Simulation summary

When the reaction O-H* + AlMe3 → O-AlMe2* + CH4 (AlMe3 = trimethylaluminium) on amorphous SiO$_{2}$ surface with an OH density of 4.1 nm⁻² (1.45 nm² cell, gas at 10 Pa) is calculated with transition-state theory on r²SCAN+rVV10 (remark: this method missed its lab check on sticking probabilities; one patch of a glass that a learned potential made; the slab has a lower form), the Arrhenius activation energy of the reaction from the adsorbed state at 250 °C is 0.14 eV, the log₁₀ of the Arrhenius prefactor for the surface reaction starting from the adsorbed state, in s⁻¹, at 250 °C is 12.9, the log10 k$_{fwd}$ (k$_{fwd}$ in s⁻¹, adsorbed reactant) at 250 °C is 11.5, the log10 of the back-reaction rate constant in s⁻¹ at 250 °C is -5.0 and the log10 of the reactive sticking probability at 250 °C is 0.0.